Simulation summary

Crystal & Symmetry & Theory & Result \\
\hline
Sc8Ga2Bi & C2/m, #12 & r²SCAN & magnitude of CQ(Bi) 108 MHz; position of the highest-frequency peak in the bismuth NQR spectrum 17.7 MHz \\
TlTa(PO4)2 & C2/m & r²SCAN & Tl 6s orbital occupancy per atom 2.0; centroid of the occupied Tl 6s PDOS (E_VBM = 0) -1.76 eV; Tl 6p orbital occupancy per atom 0.4; centroid of the occupied Tl 6p PDOS (E_VBM = 0) -2.58 eV; Ta 5d orbital occupancy per atom 2.3; centroid of the occupied Ta 5d PDOS (E_VBM = 0) -5.12 eV \\
Ca3Pd8Ga & R3m, #160 & r²SCAN & interband part of Im ε(ω) at a photon energy of 3 eV 10; interband part of Im ε(ω) at a photon energy of 5 eV 5.7 \\
FrAuTl2 & Cmcm & r²SCAN & density of states at the Fermi level with spin-orbit coupling 0.71 per eV per atom \\
WNiRhIr & I-4m2, #119 & r²SCAN & elastic constant C11 434 GPa; elastic constant C12 248 GPa; elastic constant C13 253 GPa; elastic constant C33 477 GPa; elastic constant C44 177 GPa; elastic constant C66 217 GPa \\
Au3GeSb2 & I4/mmm, #139 & r²SCAN & ρλ along the worst axis 16.8 ×10⁻¹⁶ Ω m² \\
Cs2KCuCl6 & Fm-3m, #225 & r2SCAN+rVV10 shifted to the HSE06 gap & direct-transition absorption coefficient α(589 nm) 17 per μm; ideal solar cell efficiency for a 0.5 μm thick absorber with direct absorption only 20.2 % \\
Tl2Ag2PtO6 & C2/m, #12 & r²SCAN & m*h (∥ [101]) 1.8 mₑ; effective mass of holes in the b direction 3.6 mₑ; effective hole mass 3° away from the [10−1] direction 3.8 mₑ \\
Fr3H2Br & P-3m1, #164 & r2SCAN+rVV10 shifted to the HSE06 gap & index of refraction at 589 nm for light polarized perpendicular to the c-axis 1.79; refractive index n in the crystallographic c direction at λ = 589 nm 1.80 \\
Cs2GaCrF6 & Fm-3m, #225 & r2SCAN+U & effective mass of electrons 9.90 mₑ \\
Tl2HgF8 & C2/m, #12 & r2SCAN shifted to the HSE06 gap & n(0) 1.68; electronic part of the relative permittivity (εel) 2.83; real part of the complex refractive index at 589 nm 1.72; Δn (long-wavelength limit) 0.077; birefringence at 589 nm 0.083; E_onset (direct absorption, α = 1/μm) 3.68 eV \\
Cs2NaVCl6 & Fm-3m, #225 & r2SCAN+U+rVV10 & principal EFG component Vzz at the Cs site 0.50 ×10²¹ V/m²; (Vxx − Vyy)/Vzz at the Cs site 0.00; magnitude of CQ(Cs) 0.041 MHz; position of the highest-frequency peak in the cesium NQR spectrum 0.009 MHz; principal EFG component Vzz at the Na site 0.00 ×10²¹ V/m²; principal EFG component Vzz at the V site 7.36 ×10²¹ V/m² \\